Computed values

DFT-r2SCAN run on Cu1 Si2 (space group Fm3̄m) finished: theoretical bandgap = 0.00 eV